Simulation summary

compound, case, theory, remark, "initial-state contribution to the Ta 4f binding energy shift, referenced to the average over atoms inside the electrode [eV]"
TaN(001)/a-HfO2/TaN(001) stack, "model's only Ta atom bonded to five N, two Ta and one O in the electrode in a stack", PBEsol on r2SCAN geometries, atoms' shifts narrowly missed their lab check; one small model of the interface, -0.07